Computed values

C$_{2}$H$_{10}$MoN$_{2}$O$_{10}$S$_{2}$ (C2/c) was studied in r2SCAN+U+rVV10, where its m$_{e}$* equals 12.00 m_e.
Within r2SCAN+rVV10, MgPo (F$\bar{4}$3m) is found to have a m$_{e}$* of 0.12 m_e.
K2CaUSe4 (P2/m) was studied in r2SCAN+rVV10, where its m$_{e}$* equals 3.50 m_e.
Within r2SCAN meta-GGA, Ba$_{2}$RhH$_{5}$ (I4mm) is found to have a m$_{e}$* of 0.99 m_e.
C$_{26}$H$_{6}$F$_{4}$N$_{4}$S$_{4}$ (P$\bar{1}$) was studied in r2SCAN+rVV10, where its m$_{e}$* equals 1.70 m_e.
Within r2SCAN+rVV10, C4H10CaN2O5 (P-1) is found to have a m$_{e}$* of 4.00 m_e.
Within r2SCAN+rVV10, LiCrP$_{2}$Se$_{6}$ (C2) is found to have a m$_{e}$* of 2.60 m_e.
MgFeTiO$_{4}$ (P4$_{1}$22) was studied in r2SCAN+U, where its m$_{e}$* equals 9.10 m_e.
BiCdI (P2$_{1}$/m) was studied in r2SCAN+rVV10, where its m$_{e}$* equals 0.21 m_e.
Within r2SCAN+rVV10, MgZnTe$_{2}$ (R3m) is found to have a m$_{e}$* of 0.15 m_e.
CeOBr (P4/nmm) was studied in r2SCAN+rVV10, where its m$_{e}$* equals 2.00 m_e.
KTlAgCl6 (C2) was studied in r2SCAN+rVV10, where its m$_{e}$* equals 12.00 m_e.
Within r2SCAN meta-GGA, FrGaHP3O10 (C2) is found to have a m$_{e}$* of 0.48 m_e.
Within r2SCAN meta-GGA, K$_{2}$NiRh$_{2}$Se$_{6}$ (C2/m) is found to have a m$_{e}$* of 0.70 m_e.
Within r2SCAN+U+rVV10, RbYNiCl6 (P312) is found to have a m$_{e}$* of 26.00 m_e.
YbAl2Cl8 (I41/acd) was studied in r2SCAN+rVV10, where its m$_{e}$* equals 0.46 m_e.
CuMn2Br5 (Cm) was studied in r2SCAN+U+rVV10, where its m$_{e}$* equals 0.56 m_e.
Cs$_{2}$PtBr$_{4}$ (P4/mmm) was studied in r2SCAN+rVV10, where its m$_{e}$* equals 0.87 m_e.
LaBiOTe2 (P4/nmm) was studied in r2SCAN+rVV10, where its m$_{e}$* equals 0.19 m_e.
Within r2SCAN+rVV10, Rb$_{2}$HgAuI$_{6}$ (C2/m) is found to have a m$_{e}$* of 0.95 m_e.
In2O8PaTa (Cmmm, no. 65) was studied in r2SCAN meta-GGA, where its m$_{e}$* equals 12.00 m_e.
Cu$_{2}$ZrS$_{3}$ (C2/m) was studied in r2SCAN meta-GGA, where its m$_{e}$* equals 0.83 m_e.
Within r2SCAN meta-GGA, Na$_{4}$Tb$_{3}$PuS$_{8}$ (R$\bar{3}$m) is found to have a m$_{e}$* of 11.00 m_e.
InSb$_{2}$S$_{4}$F (C2/m) was studied in r2SCAN+rVV10, where its m$_{e}$* equals 0.40 m_e.
TcBr$_{2}$ (C2/m) was studied in r2SCAN+rVV10, where its m$_{e}$* equals 0.73 m_e.
Ba$_{2}$SrB$_{2}$S$_{6}$ (C2/m) was studied in r2SCAN+rVV10, where its m$_{e}$* equals 0.82 m_e.
TlGdSe$_{4}$ (P4/nbm) was studied in r2SCAN+rVV10, where its m$_{e}$* equals 0.36 m_e.
NbOBr$_{2}$ (C2) was studied in r2SCAN+rVV10, where its m$_{e}$* equals 1.00 m_e.
Na$_{3}$CeNp$_{2}$Te$_{6}$ (C2/m) was studied in r2SCAN+rVV10, where its m$_{e}$* equals 2.70 m_e.
Within r2SCAN+rVV10, CsNaPtAs$_{2}$ (Cmcm) is found to have a m$_{e}$* of 0.96 m_e.
Within r2SCAN+rVV10, C14H12Br2O2 (P-1) is found to have a m$_{e}$* of 17.00 m_e.
AuAsTe (Pca21) was studied in r2SCAN+rVV10, where its m$_{e}$* equals 0.27 m_e.